First-principles data

When Mn2NbS6 in C2/m is calculated with r2SCAN+rVV10, the stiffness coefficient c46 is 21.6 GPa.
When Cl8MgPb2Sn in P2/m is calculated with r2SCAN+rVV10 shifted to the HSE06 gap, the direct optical absorption onset E_onset at 1 μm⁻¹ is 4.06 eV, the calculated E_onset − Eg is 0.41 eV, the direct optical absorption onset E_onset at 10 μm⁻¹ is 4.13 eV, the direct contribution to the absorption coefficient at 589 nm is 0.00 per μm and the η_max of an ideal 0.5 μm thick solar cell (direct transitions only) is 0.0 %.